When crystalline NbW deposited on amorphous Al₂O₃, with 4.5 interfacial O atoms per nm² is calculated with r²SCAN with HSE06 band edges (remark: a learned potential made the glass; doubtful), the Schottky barrier to the valence band is 3.979 eV.